Computed values

H6O2ICl [R3m], (0001) in-plane biaxial strain of -1% by r²SCAN+D3(BJ) (remark: without LO-TO splitting) -> highest zone-center phonon frequency 3025 cm⁻¹
GaB4As3PSb [P1], -0.8% [100] uniaxial strain by HSE06 -> theoretical smallest direct gap 2.443 eV
CoRuSrAs2 [I-4m2] by HSE06 -> elastic constant C33 96.01 GPa, elastic constant C44 34.72 GPa, Poisson's ratio (Hill average) 0.267, longitudinal speed of sound in a polycrystal 4.650 km/s, transverse speed of sound in a polycrystal 2.622 km/s, elastic Debye temperature 326.9 K
ZnHg3S4 [I-42m] by Stillinger-Weber (force field) (remark: without LO-TO splitting) -> highest zone-center phonon frequency 413 cm⁻¹
In3B2P2Sb3 [R3m] by r2SCAN (remark: without LO-TO splitting) -> highest zone-center phonon frequency 540 cm⁻¹
SnSrS2 [R-3m] by PBEsol -> elastic constant C13 44.66 GPa, elastic constant C33 87.74 GPa, elastic constant C44 45.59 GPa, Poisson's ratio (Hill average) 0.271, longitudinal speed of sound in a polycrystal 4.737 km/s, transverse speed of sound in a polycrystal 2.656 km/s
AlGa3As4 [Cm] by GFN1-xTB (tight binding) (remark: without LO-TO splitting) -> highest zone-center phonon frequency 344 cm⁻¹
SrRbSbCl6 [P312] by PBEsol -> elastic constant C33 9.78 GPa, elastic constant C44 5.53 GPa, Poisson's ratio (Hill average) 0.333, longitudinal speed of sound in a polycrystal 2.575 km/s, transverse speed of sound in a polycrystal 1.288 km/s, elastic Debye temperature 131.5 K